Simulation summary

[vdW-DF-cx] ordered HfTe0.875Se4.125 (space group C2/m, No. 12), spin-unpolarized: crystallographic density Dx = 6.60 g/cm³
[hybrid DFT (HSE06)] Be2SnSiP4 (space group I-4, No. 82): calculated direct band gap = 1.89 eV, calculated band gap with SOC = 1.60 eV, crystallographic density Dx = 3.31 g/cm³, energy relative to competing phases = 23 meV/atom
[r2SCAN, of the electrons alone, at long wavelengths] Sb2Si3O9 (space group P6_3/m, No. 176): refractive index anisotropy (Δn) = 0.073, index of refraction (n) = 1.791
[r2SCAN+rVV10] RbCdCl3 (space group Pnma), (010) surface: surface energy σ = 0.38 J/m²
[DFT (r2SCAN)] α-Fe2O3, He_i center (remark: in a cell of 20 atoms): binding energy of a single interstitial He atom = -1.53 eV, ΔV on adding one He atom = 2.9 Å³
[DFT (r2SCAN)] Tm7Ta8MoC16 (space group P-1, No. 2) (remark: 4f levels left out): calculated VBM–CBM gap = 0.00 eV
[hybrid DFT (HSE06)] BeGeAs2 (space group I-42d): calculated VBM–CBM gap = 1.30 eV
[DFT (r2SCAN)] Sr2Ti3O8 (space group C2/m): optical permittivity ε_opt = 4.35, lowest optical phonon frequency at Γ = 50 1/cm, highest phonon frequency at Γ with the non-analytical term correction = 744 1/cm
[r2SCAN+U+rVV10] Ni3Si2O5(OH)4 (space group P31m): energy of exfoliation = 38.1 meV/Å², exfoliation energy without dispersion correction = 24.6 meV/Å²
[DFT (r2SCAN)] half-Heusler NbCoSb: lowest formation energy of an AB + BA antisite defect pair = 0.21 eV
[r2SCAN+rVV10] SrAs2O6 (space group P-31m, No. 162): ΔHf = -2.00 eV atom⁻¹
[DFT (r2SCAN)] Tl3SbS3 (space group R3m): shear modulus of elasticity = 8 GPa, Young's modulus E = 21 GPa